DFT results

| Compound | System | Functional | Remark | Energy relative to the same capacitor with a polar film [meV per formula unit] |
|---|---|---|---|---|
| a shorted capacitor of tetragonal (P42/nmc) Hf0.5Zr0.5O2 (100) between Ta-ended TaN(111) electrodes | 8 cation planes thick, ordered alloy, clamped to the polar phase's lattice, pseudocubic indices, fourfold axis in the plane along the polar phase's long axis, rock-salt TaN strained to fit the film, abrupt single-domain model | spin-polarized r2SCAN+rVV10 on geometries relaxed without spin | not checked against measurements; some inner layers became distorted; an electrode reconstructed; an electrode reconstructed in the reference capacitor | 15 |